{"formula": "L12 PdCu3", "xc": "r²SCAN+rVV10", "density of states within about 0.4 eV of the Fermi energy [states/eV per atom]": 0.363}
{"formula": "YCu4Ga6", "sg": "#187", "xc": "rMGGAC", "remark": "doubtful: the run may have ended in a false, metastable or unconverged electronic or spin state", "density of states within about 0.4 eV of the Fermi energy [states/eV per atom]": 0.284}
{"formula": "SrCa3Cu4", "sg": "#156", "case": "Ta at the Ca position (Ta_Ca) (site 3 of 3), substitution level 1/12", "xc": "MS0", "density of states within about 0.4 eV of the Fermi energy [states/eV per atom]": 0.657}
{"formula": "T′-La2CuO4", "sg": "I4/mmm", "case": "Br substituting for O (4-fold site), 25% Br", "xc": "DFT-PBEsol", "density of states within about 0.4 eV of the Fermi energy [states/eV per atom]": 0.021}